compound	symmetry	theory	result
Rb2CaCeO4	P2/m, no. 10	r²SCAN	zz component of the Ca electric-field-gradient tensor in its principal axis system 3.34 ×10²¹ V/m²; EFG asymmetry parameter η at the Ca site 0.28; Ca quadrupolar coupling constant C_Q (absolute value) 3.29 MHz; highest NQR transition frequency for Ca 0.700 MHz; zz component of the Ce electric-field-gradient tensor in its principal axis system 22.4 ×10²¹ V/m²; EFG asymmetry parameter η at the Ce site 0.25
Y4PdAu3	Pmm2, no. 25	r²SCAN	real permittivity ε′ at 633 nm -7.6; imaginary relative permittivity (2nk) at 633 nm 12